Calculated properties

formula  space group  case  method  remark  result
4H-SiC  P6₃mc  As_Si-Cᵢ complex, in its lowest form at each charge  DD-r2SCAN  not checked against measurements  algebraically smallest eigenvalue of Pij, the elastic dipole tensor, in the 0 charge state (positive if the crystal expands) 8.8 eV; second-largest principal component of the elastic dipole tensor for charge state 0 (positive if the defect expands the lattice) 12.3 eV; highest principal component of the elastic dipole tensor, P_max (charge state 0, positive for expansion of the host) 39.8 eV
hexagonal La₂O₃  -  Hf_La-Hf_La complex, in its lowest form at each charge  HSEsol  depends on the cell's size; not checked against measurements  lowest eigenvalue of the elastic dipole tensor in charge state +2, with the Fermi level at the VBM (positive for lattice expansion) -14.8 eV; intermediate principal value of the elastic dipole tensor (positive = expansive) for charge state +2, Fermi level at the VBM -12.5 eV; largest principal elastic dipole component, q = +2, Fermi level referenced to and set at the VBM (positive sign for lattice dilation) 2.0 eV
theta-Al₂O₃  -  Hf_Al-Mg_Al complex, in its lowest form at each charge  HSEsol  the supercell may bias an open shell's anisotropy; not checked against measurements  lowest eigenvalue of the elastic dipole tensor in charge state +1, with the Fermi level at the VBM (positive for lattice expansion) 16.9 eV; intermediate principal value of the elastic dipole tensor (positive = expansive) for charge state +1, Fermi level at the VBM 22.8 eV; largest principal elastic dipole component, q = +1, Fermi level referenced to and set at the VBM (positive sign for lattice dilation) 24.9 eV
GaN  -  Ca_Ga-Mg_Ga complex, in its lowest form at each charge  HSE06  the pair may not be bound; not checked against measurements  lowest eigenvalue of the elastic dipole tensor in charge state -2, with the Fermi level at the VBM (positive for lattice expansion) 16.8 eV; intermediate principal value of the elastic dipole tensor (positive = expansive) for charge state -2, Fermi level at the VBM 18.8 eV; largest principal elastic dipole component, q = -2, Fermi level referenced to and set at the VBM (positive sign for lattice dilation) 19.0 eV
rutile SnO2  P42/mnm  Ga on Sn's site next to Ga on Sn's site, in its lowest form at each charge  HSE06  the pair may not be bound; not checked against measurements  lowest eigenvalue of the elastic dipole tensor in charge state -2, with the Fermi level at the VBM (positive for lattice expansion) -14.7 eV; intermediate principal value of the elastic dipole tensor (positive = expansive) for charge state -2, Fermi level at the VBM -8.1 eV; largest principal elastic dipole component, q = -2, Fermi level referenced to and set at the VBM (positive sign for lattice dilation) -7.9 eV
GaAs  -  Ga_As-V_As complex, in its lowest form at each charge  HSE06  -  algebraically smallest eigenvalue of Pij, the elastic dipole tensor, in the 0 charge state (positive if the crystal expands) -11.4 eV; second-largest principal component of the elastic dipole tensor for charge state 0 (positive if the defect expands the lattice) -1.2 eV; highest principal component of the elastic dipole tensor, P_max (charge state 0, positive for expansion of the host) 4.0 eV
m-ZrO₂  -  Ga_Zr-Ga_Zr complex, in its lowest form at each charge  DD-r2SCAN  not checked against measurements  lowest eigenvalue of the elastic dipole tensor in charge state -2, with the Fermi level at the VBM (positive for lattice expansion) -15.2 eV; intermediate principal value of the elastic dipole tensor (positive = expansive) for charge state -2, Fermi level at the VBM -0.3 eV; largest principal elastic dipole component, q = -2, Fermi level referenced to and set at the VBM (positive sign for lattice dilation) 2.2 eV
quartz (SiO₂)  P3₂21  N_O-S_O complex, in its lowest form at each charge  r2SCAN  not checked against measurements  lowest eigenvalue of the elastic dipole tensor in charge state -1, with the Fermi level at the VBM (positive for lattice expansion) 2.3 eV; intermediate principal value of the elastic dipole tensor (positive = expansive) for charge state -1, Fermi level at the VBM 4.9 eV; largest principal elastic dipole component, q = -1, Fermi level referenced to and set at the VBM (positive sign for lattice dilation) 10.2 eV
BN  F-43m  Mg_B-O_N complex, in its lowest form at each charge  DD-r2SCAN  not checked against measurements  algebraically smallest eigenvalue of Pij, the elastic dipole tensor, in the 0 charge state (positive if the crystal expands) 23.1 eV; second-largest principal component of the elastic dipole tensor for charge state 0 (positive if the defect expands the lattice) 24.3 eV; highest principal component of the elastic dipole tensor, P_max (charge state 0, positive for expansion of the host) 24.3 eV
MgO  Fm-3m  interstitial Pd, in the lowest form on its migration path  PBEsol  not checked against measurements  algebraically smallest eigenvalue of Pij, the elastic dipole tensor, in the 0 charge state (positive if the crystal expands) 21.2 eV; second-largest principal component of the elastic dipole tensor for charge state 0 (positive if the defect expands the lattice) 32.7 eV; highest principal component of the elastic dipole tensor, P_max (charge state 0, positive for expansion of the host) 42.5 eV
HfZrO4  Pc  Ta on Hf's site next to interstitial H, an ordered alloy, in its lowest form at each charge  r2SCAN  the supercell may bias an open shell's anisotropy; not checked against measurements  lowest eigenvalue of the elastic dipole tensor in charge state -1, with the Fermi level at the VBM (positive for lattice expansion) -2.3 eV; intermediate principal value of the elastic dipole tensor (positive = expansive) for charge state -1, Fermi level at the VBM 0.3 eV; largest principal elastic dipole component, q = -1, Fermi level referenced to and set at the VBM (positive sign for lattice dilation) 11.0 eV
ZnO  -  Na_Zn-Na_Zn complex, in its lowest form at each charge  HSE06  not checked against measurements  lowest eigenvalue of the elastic dipole tensor in charge state -1, with the Fermi level at the VBM (positive for lattice expansion) 9.0 eV; intermediate principal value of the elastic dipole tensor (positive = expansive) for charge state -1, Fermi level at the VBM 11.7 eV; largest principal elastic dipole component, q = -1, Fermi level referenced to and set at the VBM (positive sign for lattice dilation) 12.1 eV